{"compound": "α-quartz silica", "system": "oxygen divacancy, charge -1, spin 1/2, about C2 symmetry, nucleus: O with 2 Si at 1.61 Å, 3.67 Å from the atom with the most spin, mean of 2 alike", "method": "HSE06", "¹⁷O A_iso [MHz]": -6.08, "A_dip(¹⁷O) (A∥ = A_iso + 2A_dip) [MHz]": -0.68, "electric quadrupole interaction constant eQV_zz/h of O-17 [MHz]": -5.58, "asymmetry parameter of the electric-field-gradient (EFG) tensor": 0.15, "integrated spin magnetization in the atom's Voronoi volume [electrons]": 0.016, "s-orbital spin population in the atom's PAW sphere [electrons]": 0.001}
{"compound": "monoclinic HfO2", "space_group": "P21/c", "system": "interstitial Ni, charge -1, spin 1/2, about C1 symmetry, nucleus: O with 4 Hf at 2.10 to 2.26 Å and 1 Ni at 2.14 Å, 2.14 Å from the atom with the most spin", "method": "DD-PBE0 on HSE06 geometries", "remark": "this charge is never the stable one", "¹⁷O A_iso [MHz]": -58.0, "A_dip(¹⁷O) (A∥ = A_iso + 2A_dip) [MHz]": -10.6, "electric quadrupole interaction constant eQV_zz/h of O-17 [MHz]": 1.53, "integrated spin magnetization in the atom's Voronoi volume [electrons]": 0.069}